Simulation summary

Tl4AgAlH8 [Cmmm] / PET-MAD-S 1.6 (machine-learned potential) (remark: without LO-TO splitting) / highest phonon wavenumber at q = 0 (without LO–TO splitting) 1663 cm^-1